With rev-vdW-DF2, we obtain for adsorbed WCl5 on tetragonal WSi2(112) (Si termination, Si precoverage 14.5 nm⁻²) (1.24 nm² cell) (remark: the search may have missed a lower arrangement of the layer) a shortest W-Si distance (adsorbate W, surface Si) of 2.50 Å, a shortest Cl-Si distance (adsorbate Cl, surface Si) of 2.23 Å and a r_max(W–Cl), adsorbate-internal bonds of 2.66 Å.